DFT results

Within r2SCAN+rVV10, Mg₂CrBi (P4mm) is found to have a net magnetization of 0.01 μ_B/atom.